First-principles data

Formula	Space group	Theory	Result
AcMoO4	I4_1/a	r2SCAN+U	magnitude of the spin contribution to the molybdenum magnetic moment in the presence of SOC 0.46 μ_B
Ag4Sn3Sr2Zn	P-4m2	r²SCAN	n(Sn 5p) per atom summed over filled states 3.6; occupied Sn 5p band center relative to the Fermi level -2.30 eV
NaO4Pd3	Pm-3n	r²SCAN	n(Pd 4d) per atom summed over filled states 8.4; occupied Pd 4d band center relative to the Fermi level -2.96 eV; n(O 2p) per atom summed over filled states 4.9; occupied O 2p band center relative to the Fermi level -3.86 eV
C7H12AgNO3S	C2	r2SCAN+rVV10	hole DOS mass mdh 4.6 m0; effective density of states in the valence band at 300 K 2.5e+20 cm⁻³; valence-band separation Ev1 − Ev2 0.18 eV
AlGe3La2Pd4	P-4m2	r²SCAN	ΔEf -0.91 eV atom⁻¹
IrPdPt2	P4/mmm	r²SCAN	Fermi-level DOS including spin-orbit effects 1.63 per eV per atom
GeSc5Te4	I4/m	r²SCAN	interband ε2 at 3 eV 9.0; interband ε2 at 5 eV 8.5
PbPtTh	F-43m	r²SCAN	Fermi-level DOS including spin-orbit effects 0.007 per eV per atom